Computed values

DFT-r2SCAN predicts that a (0001) slab of ScSnO2 (space group R-3m, rhombohedral) (terminated by half a layer of Sn, with O beneath) has an E_surf of 0.8 J/m2.

DFT-r2SCAN gives a (100) slab of Cr2As (space group P4/nmm, tetragonal) (Cr2As-terminated, with Cr2As beneath) an E_surf of 1.1 J/m2.